DFT results

## a-Si<sub>3</sub>N<sub>4</sub> with an areal density of 4.3 per nm² for NH<sub>2</sub> and 4.3 per nm² for NH, reaction N-H* + SiH4 → N-SiH3* + H2, 1.16 nm² of surface per supercell
r²SCAN+rVV10 results
remark: its edge-sharing tetrahedra may be unusually reactive; one patch of a glass that a learned potential made; the slab has a lower form
length of the Si-N bond created by the reaction, measured in the product: 1.72 Å
length of the H-N bond created by the reaction, measured in the product: 1.01 Å